{"formula": "tetragonal In1 N3 Sc1 Y1", "sg": "I4mm", "xc": "SCAN", "mh* (harmonic average over directions) [m₀]": 0.404}
{"formula": "rhombohedral ordered AlAs₀.₇₅Sb₀.₂₅", "sg": "R3m", "case": "external pressure of 8 GPa", "xc": "DFT-PBE", "mh* (harmonic average over directions) [m₀]": 0.273}
{"formula": "CsCl-type RbBr", "sg": "Pm-3m", "case": "+2.25% uniaxial strain along [110], other dimensions held", "xc": "PW91", "remark": "doubtful", "mh* (harmonic average over directions) [m₀]": 1.157}
{"formula": "HfO2", "sg": "P42/nmc", "case": "+4.5% biaxial strain in the (001) plane", "xc": "DFT-r2SCAN", "remark": "doubtful", "mh* (harmonic average over directions) [m₀]": 1.316}
{"formula": "cubic Ba2 O6 Pb1 Ti1", "sg": "Fm-3m", "xc": "DFT-PBE", "remark": "doubtful", "mh* (harmonic average over directions) [m₀]": 1.227}
{"formula": "monoclinic C1 O6 Sn2", "sg": "C2", "xc": "DFT-PBEsol", "remark": "doubtful", "mh* (harmonic average over directions) [m₀]": 4.164, "Poisson's ratio (Voigt–Reuss–Hill average)": 0.299}
{"formula": "orthorhombic Al3 La2 Lu1 O9", "sg": "Cmmm", "case": "external pressure of 3 GPa", "xc": "LAK", "mh* (harmonic average over directions) [m₀]": 0.895}
{"formula": "rutile titanium(IV) oxide", "case": "[110]–[001] shear strain: +1.8%", "xc": "WC", "mh* (harmonic average over directions) [m₀]": 2.884, "experiment": "unstrained TiO2 (anatase, I41/amd): hole mass = 0.8 m_e"}
{"formula": "tetragonal ordered Ga₀.₄Al₀.₆As", "sg": "I-4m2", "case": "+0.8% (001) biaxial strain", "xc": "DFT-PBE", "mh* (harmonic average over directions) [m₀]": 0.166, "E(ε) − E(0) [meV per atom]": 0.934, "direction-averaged in-plane stress σip (positive for tension) [GPa]": 0.830}
{"formula": "rhombohedral Al1 As4 Ga6 P3", "sg": "R3m", "xc": "DFT-PBEsol", "mh* (harmonic average over directions) [m₀]": 0.164}
{"formula": "orthorhombic Bi1 O6 Pb2 Ta1", "sg": "Amm2", "xc": "DFT-PBEsol", "mh* (harmonic average over directions) [m₀]": 0.593}
{"formula": "rhombohedral Ga1 Mg3 O6 Sc1", "sg": "R3m", "case": "[1-100]–[0001] shear strain: +0.75%", "xc": "DFT-PBEsol", "mh* (harmonic average over directions) [m₀]": 1.211, "E(ε) − E(0) [meV per atom]": 0.114, "shear stress component [GPa]": 0.423}